First-principles data

ordered Cd0.8Hg0.2Te (Imm2), (100) surface, 7.0-Å-thick slab
functional: GGA-PBE
average nearest-neighbor distance: 2.824 Å
film thickness t from the outermost nuclear positions: 5.135 Å
shortest interatomic distance d_min: 2.808 Å

TaSnTe4 (P2/m), 2D sheet, 2-layer-thick film
functional: rVV10
average nearest-neighbor distance: 2.850 Å
thickness between the outermost atoms: 10.15 Å
average interlayer spacing: 6.589 Å

Mo3S4SeTe (Cm), 2D sheet, 3-layer-thick film
functional: r²SCAN+D3(BJ)
average nearest-neighbor distance: 2.444 Å
thickness between the outermost atoms: 16.71 Å
average interlayer spacing: 6.510 Å

NbSiAs (P4/nmm), (100) surface, 5.2 Å film
functional: GGA-PBEsol
average nearest-neighbor distance: 2.568 Å
film thickness t from the outermost nuclear positions: 3.464 Å
shortest interatomic distance d_min: 2.455 Å

FeCoNi (Imm2), (010) surface, 7.0-Å-thick slab
functional: GGA-PBEsol
average nearest-neighbor distance: 2.427 Å
film thickness t from the outermost nuclear positions: 5.218 Å
shortest interatomic distance d_min: 2.411 Å

o-hafnium dioxide (Pca2_1), (100) surface, 5.2-Å-thick slab
functional: GGA-PBEsol
average nearest-neighbor distance: 1.987 Å
film thickness t from the outermost nuclear positions: 4.476 Å
shortest interatomic distance d_min: 1.983 Å

TiNbGeSi3 (C2), (100) surface, 8.4-Å-thick slab
functional: r²SCAN
average nearest-neighbor distance: 2.543 Å
film thickness t from the outermost nuclear positions: 6.903 Å
shortest interatomic distance d_min: 2.477 Å

hexagonal dinickel phosphide, (10-10) surface, 20.1-Å-thick slab
functional: GGA-PBEsol
average nearest-neighbor distance: 2.218 Å
film thickness t from the outermost nuclear positions: 18.64 Å
shortest interatomic distance d_min: 2.142 Å

CsCl-type TiFe, (110) surface, 8.2-Å-thick slab
functional: GGA-PBEsol
remark: doubtful
average nearest-neighbor distance: 2.454 Å
film thickness t from the outermost nuclear positions: 6.208 Å
shortest interatomic distance d_min: 2.383 Å

ordered In0.5Sc0.5N (P3m1), (11-20) surface, 3.5-Å-thick slab
functional: GGA-PBEsol
average nearest-neighbor distance: 2.019 Å
film thickness t from the outermost nuclear positions: 2.090 Å
shortest interatomic distance d_min: 1.996 Å

europium(II) oxide, (110)-oriented slab, approx. thickness 9 Å, Y instead of the outermost Eu
functional: GGA-PBEsol
average nearest-neighbor distance: 2.347 Å
thickness between the outermost atoms: 6.863 Å
distance from a substituted site to the nearest host atom in the film: 2.317 Å

δ-GaSe (P63mc), sheet, 1 layer
functional: PBE+D3(BJ)
average nearest-neighbor distance: 2.469 Å
thickness between the outermost atoms: 4.834 Å
a-axis lattice constant: 3.777 Å

ordered ZnS0.25Se0.25Te0.5 (P3m1), (11-20) surface, 6.1-Å-thick slab
functional: GGA-PBEsol
average nearest-neighbor distance: 2.415 Å
film thickness t from the outermost nuclear positions: 4.701 Å
shortest interatomic distance d_min: 2.243 Å

ZrTi2N3 (Immm), (010) surface, 6.5-Å-thick slab
functional: GGA-PBEsol
average nearest-neighbor distance: 2.087 Å
film thickness t from the outermost nuclear positions: 4.497 Å
shortest interatomic distance d_min: 2.006 Å

PtCuSn2 (Pnnm), (010) surface, 3.5-Å-thick slab
functional: GGA-PBEsol
average nearest-neighbor distance: 2.605 Å
film thickness t from the outermost nuclear positions: 1.792 Å
shortest interatomic distance d_min: 2.605 Å

TiVSi4 (Amm2), (010) surface, 5.2-Å-thick slab
functional: GGA-PBEsol
average nearest-neighbor distance: 2.465 Å
film thickness t from the outermost nuclear positions: 3.804 Å
shortest interatomic distance d_min: 2.390 Å

tripotassium phosphide (P6_3/mmc), (0001) surface, 15.2-Å-thick slab
functional: GGA-PBE
average nearest-neighbor distance: 3.349 Å
film thickness t from the outermost nuclear positions: 13.63 Å
shortest interatomic distance d_min: 3.312 Å

carborundum (R-3m), (11-20) surface, 10.8-Å-thick slab
functional: GGA-PBE
average nearest-neighbor distance: 1.709 Å
film thickness t from the outermost nuclear positions: 9.487 Å
shortest interatomic distance d_min: 1.358 Å

arsenic (Cmce), 2D sheet, 4-layer-thick film
functional: PBE+D3(BJ)
average nearest-neighbor distance: 2.485 Å
thickness between the outermost atoms: 18.69 Å
average interlayer spacing: 5.417 Å

ordered Ga0.5Al1.5O3 (R-3), (11-20) surface, 4.9-Å-thick slab
functional: r²SCAN
average nearest-neighbor distance: 1.775 Å
film thickness t from the outermost nuclear positions: 4.185 Å
shortest interatomic distance d_min: 1.732 Å

B4 magnesia, (11-20) surface, 9.9-Å-thick slab
functional: r²SCAN
average nearest-neighbor distance: 1.934 Å
film thickness t from the outermost nuclear positions: 8.163 Å
shortest interatomic distance d_min: 1.896 Å

ordered InTe0.25Se0.5S0.25 (Pm), 2D sheet, 2-layer-thick film
functional: PBE+D3(BJ)
average nearest-neighbor distance: 2.643 Å
thickness between the outermost atoms: 14.12 Å
average interlayer spacing: 8.476 Å

SnGeSb2Te5 (Cm), (010) surface, 6.2 Å film
functional: GGA-PBE
average nearest-neighbor distance: 2.812 Å
film thickness t from the outermost nuclear positions: 3.727 Å
shortest interatomic distance d_min: 2.729 Å

B20 RuGe (P2_13), (001) surface, 4.8-Å-thick slab
functional: GGA-PBEsol
average nearest-neighbor distance: 2.392 Å
film thickness t from the outermost nuclear positions: 3.061 Å
shortest interatomic distance d_min: 2.389 Å